Computed values

reaction iPr-dad* → 2 CH3CH(CH3)NCH* on Ni(111), iPr-dad: 1,4-diisopropyl-1,4-diazabutadiene by harmonic transition-state theory on r2SCAN+rVV10//rev-vdW-DF2 (remark: the same calculation in rev-vdW-DF2 missed its lab check on barriers) -> log10 of the forward rate constant in s⁻¹ (200 °C) 7.3, log10 of the forward rate constant in s⁻¹ (300 °C) 8.3, log10 of the forward rate constant in s⁻¹ (400 °C) 9.1, log10 of the backward rate constant in s⁻¹ (300 °C, per site at unit coverages) 7.7, log10 of the reaction probability per collision from the gas (300 °C) 0.0
splitting of SiIN(CH3)2* into N(CH3)2* and SiI* on the NbSi2(10-12) surface with silicon as the outermost layer by harmonic transition-state theory on rev-vdW-DF2 (remark: this method missed its lab check on barriers) -> log10 of the forward rate constant in s⁻¹ (200 °C) 9.4, log10 of the forward rate constant in s⁻¹ (300 °C) 10.2, log10 of the forward rate constant in s⁻¹ (400 °C) 10.7
decomposition of surface-bound NH2NH to surface-bound NHNH and hydrogen adatom on Mo(321) by harmonic transition-state theory on optB88-vdW//rev-vdW-DF2 (remark: the same calculation in rev-vdW-DF2 missed its lab check on barriers) -> log10 of the forward rate constant in s⁻¹ (200 °C) 6.0, log10 of the forward rate constant in s⁻¹ (300 °C) 7.3, log10 of the forward rate constant in s⁻¹ (400 °C) 8.2, log10 of the backward rate constant in s⁻¹ (300 °C, per site at unit coverages) -1.1
the reaction CH3N(C)CH2CH* → CH3N(C)CH2C* + H* on Al/Co-terminated CoAl(110) by harmonic transition-state theory on rev-vdW-DF2 (remark: this method missed its lab check on barriers; the program warned about an electronic state) -> log10 of the forward rate constant in s⁻¹ (200 °C) 12.8, log10 of the forward rate constant in s⁻¹ (300 °C) 12.9, log10 of the forward rate constant in s⁻¹ (400 °C) 12.9, log10 of the backward rate constant in s⁻¹ (300 °C, per site at unit coverages) 6.5
HCl* + O* → OH* + Cl* step on the Si-terminated (10-12) facet of TaSi2 by harmonic transition-state theory on r2SCAN+rVV10//rev-vdW-DF2 (remark: the same calculation in rev-vdW-DF2 missed its lab check on barriers; the surface itself rearranges) -> log10 of the forward rate constant in s⁻¹ (200 °C, per site at unit coverages) 8.6, log10 of the forward rate constant in s⁻¹ (300 °C, per site at unit coverages) 9.0, log10 of the forward rate constant in s⁻¹ (400 °C, per site at unit coverages) 9.3, log10 of the backward rate constant in s⁻¹ (300 °C, per site at unit coverages) 3.0
CH3NH2(ads) → CH3(ads) + NH2(ads) on mixed-terminated (Al/Sc) Al3Sc(111) by harmonic transition-state theory on optB88-vdW//rev-vdW-DF2 (remark: the same calculation in rev-vdW-DF2 missed its lab check on barriers) -> log10 of the forward rate constant in s⁻¹ (200 °C) -4.5, log10 of the forward rate constant in s⁻¹ (300 °C) -1.4, log10 of the forward rate constant in s⁻¹ (400 °C) 0.9, log10 of the backward rate constant in s⁻¹ (300 °C, per site at unit coverages) -7.7, log10 of the reaction probability per collision from the gas (300 °C) -7.8
dissociation of adsorbed cyclo[CH(SiH2)CHCHCHCH] into cyclo[CH(SiH)CHCHCHCH]* and H* on Co/Si-terminated CoSi2(110) by harmonic transition-state theory on r2SCAN+rVV10//rev-vdW-DF2 (remark: the same calculation in rev-vdW-DF2 missed its lab check on barriers; the saddle has no imaginary mode on a rigid slab) -> log10 of the forward rate constant in s⁻¹ (200 °C) 10.9, log10 of the forward rate constant in s⁻¹ (300 °C) 11.3, log10 of the forward rate constant in s⁻¹ (400 °C) 11.5, log10 of the backward rate constant in s⁻¹ (300 °C, per site at unit coverages) 10.6
splitting of CHNC(CH3)NC* into co-products CH3C(N)NC* and CH* on the (111) face of iridium by harmonic transition-state theory on r2SCAN+rVV10//rev-vdW-DF2 (remark: the same calculation in rev-vdW-DF2 missed its lab check on barriers) -> log10 of the forward rate constant in s⁻¹ (200 °C) -2.4, log10 of the forward rate constant in s⁻¹ (300 °C) 0.4, log10 of the forward rate constant in s⁻¹ (400 °C) 2.4, log10 of the backward rate constant in s⁻¹ (300 °C, per site at unit coverages) -0.4
conversion of adsorbed CHCHCHCHCCHC and adsorbed oxygen into adsorbed CCHCHCHCCHC and adsorbed OH on Ru(10-11) by harmonic transition-state theory on r2SCAN+rVV10//rev-vdW-DF2 (remark: the same calculation in rev-vdW-DF2 missed its lab check on barriers) -> log10 of the forward rate constant in s⁻¹ (200 °C, per site at unit coverages) -1.0, log10 of the forward rate constant in s⁻¹ (300 °C, per site at unit coverages) 1.5, log10 of the forward rate constant in s⁻¹ (400 °C, per site at unit coverages) 3.2, log10 of the backward rate constant in s⁻¹ (300 °C, per site at unit coverages) -0.5
cleavage of chain-like *C6 into *CCCC and *C2 on the Al-terminated (110) facet of Al3Ta, chain-C6: a chain of bare carbon atoms by harmonic transition-state theory on RPBE//rev-vdW-DF2 -> log10 of the forward rate constant in s⁻¹ (200 °C) -2.7, log10 of the forward rate constant in s⁻¹ (300 °C) -0.1, log10 of the forward rate constant in s⁻¹ (400 °C) 1.7, log10 of the backward rate constant in s⁻¹ (300 °C, per site at unit coverages) 5.7
the reaction WF3* → WF2* + F* on W(110) by harmonic transition-state theory on optB88-vdW//rev-vdW-DF2 (remark: the same calculation in rev-vdW-DF2 missed its lab check on barriers) -> log10 of the forward rate constant in s⁻¹ (200 °C) 6.3, log10 of the forward rate constant in s⁻¹ (300 °C) 7.5, log10 of the forward rate constant in s⁻¹ (400 °C) 8.4, log10 of the backward rate constant in s⁻¹ (300 °C, per site at unit coverages) 6.8
Al–amidinate cleavage in adsorbed [MeC(NMe)2]AlI yielding surface-bound AlI and MeC(NMe)2 fragments on Al/Ir-terminated IrAl(110), Me-amd: N,N'-dimethylacetamidinate by harmonic transition-state theory on rev-vdW-DF2 (remark: this method missed its lab check on barriers; DFT didn't follow the whole path) -> log10 of the forward rate constant in s⁻¹ (200 °C) 5.1, log10 of the forward rate constant in s⁻¹ (300 °C) 6.2, log10 of the forward rate constant in s⁻¹ (400 °C) 6.9, log10 of the backward rate constant in s⁻¹ (300 °C, per site at unit coverages) 11.7
dissociation of adsorbed SiH2Cl2 into adsorbed SiH2Cl and an adsorbed Cl atom on Si-terminated IrSi(011) (axes b < a < c) by harmonic transition-state theory on optB88-vdW//rev-vdW-DF2 (remark: the same calculation in rev-vdW-DF2 missed its lab check on barriers; no saddle was found on the path; further bonds break past the saddle) -> log10 of the forward rate constant in s⁻¹ (200 °C) 13.0, log10 of the forward rate constant in s⁻¹ (300 °C) 13.1, log10 of the forward rate constant in s⁻¹ (400 °C) 13.1, log10 of the backward rate constant in s⁻¹ (300 °C, per site at unit coverages) 0.0, log10 of the reaction probability per collision from the gas (300 °C) 0.0
surface reaction CH3NCHC(CH2)OH* → CH3NCHC(CH2)O* + H* on the Ni-terminated δ-Ni2Si(100) surface (axes b < a < c) by harmonic transition-state theory on optB88-vdW//rev-vdW-DF2 (remark: the same calculation in rev-vdW-DF2 missed its lab check on barriers) -> log10 of the forward rate constant in s⁻¹ (200 °C) 5.2, log10 of the forward rate constant in s⁻¹ (300 °C) 6.5, log10 of the forward rate constant in s⁻¹ (400 °C) 7.4, log10 of the backward rate constant in s⁻¹ (300 °C, per site at unit coverages) 3.9, log10 of the reaction probability per collision from the gas (300 °C) 0.0
reaction Rh(acac)2* + H* → Rh(acac)* + Hacac* on Si-terminated MnP-type RhSi(011) (axes b < a < c), Hacac: acetylacetone (enol), acac: acetylacetonate by harmonic transition-state theory on rev-vdW-DF2 (remark: this method missed its lab check on barriers) -> log10 of the forward rate constant in s⁻¹ (200 °C, per site at unit coverages) 0.3, log10 of the forward rate constant in s⁻¹ (300 °C, per site at unit coverages) 2.5, log10 of the forward rate constant in s⁻¹ (400 °C, per site at unit coverages) 4.1, log10 of the backward rate constant in s⁻¹ (300 °C, per site at unit coverages) 2.1
SiH* → H* + Si* on Rh(111) by harmonic transition-state theory on optB88-vdW//rev-vdW-DF2 (remark: the same calculation in rev-vdW-DF2 missed its lab check on barriers; the saddle is mainly another motion than the bond's breaking) -> log10 of the forward rate constant in s⁻¹ (200 °C) 7.2, log10 of the forward rate constant in s⁻¹ (300 °C) 8.2, log10 of the forward rate constant in s⁻¹ (400 °C) 9.0, log10 of the backward rate constant in s⁻¹ (300 °C, per site at unit coverages) 7.2